HSEsol+SOC run on Pb3Ge5 in Amm2, +2.25% biaxial strain in the (010) plane finished: density of states within about 0.2 eV of the Fermi energy = 0.111 states/eV per atom, strain energy = 8.747 meV atom⁻¹, average in-plane stress (σxx + σyy)/2 (tensile > 0) = 2.118 GPa
PBEsol run on Lu1 P1 Pt1 in P-6m2 finished: density of states within about 0.2 eV of the Fermi energy = 0.366 states/eV per atom, mean Fermi speed = 5.992 10⁵ m/s, direction-averaged Drude plasma frequency = 4.647 eV, ab-plane unscreened plasma frequency = 4.397 eV, c-axis Drude plasma frequency = 5.111 eV, direction-averaged ρλ = 15.67 10⁻¹⁶ Ω m²